Simulation summary

When niobium incorporated on the silicon sublattice (Nb<sub>Si</sub>) in zinc-blende Si<sub>0.5</sub>Ge<sub>0.5</sub> (an ordered alloy, charge 0, spin 1/2, about D2d symmetry, nucleus: Ge with 3 Si at 2.39 to 2.40 Å and 1 Nb at 2.54 Å, 2.54 Å from the atom with the most spin, mean of 4 alike) is calculated with r2SCAN on HSE06 geometries (remark: the isotropic part lacks core polarization), the isotropic ⁷³Ge hyperfine constant is 12.6 MHz and the anisotropic ⁷³Ge hyperfine coupling constant b (A∥ = a + 2b) is 0.70 MHz.
We ran PBEsol on HSE06 geometries on the complex formed by a substitutional nitrogen impurity and an interstitial oxygen atom (N<sub>Ge</sub>–O<sub>i</sub>) in α-Ge (at the measured lattice, charge 0, spin 1/2, about C1 symmetry, nucleus: Ge with 4 Ge at 2.44 to 2.45 Å, 2.45 Å from the atom with the most spin) (remark: rough, as it's sensitive to the k-mesh; the isotropic part lacks core polarization) and found that its isotropic ⁷³Ge hyperfine constant is -0.79 MHz and its anisotropic ⁷³Ge hyperfine coupling constant b (A∥ = a + 2b) is -1.78 MHz.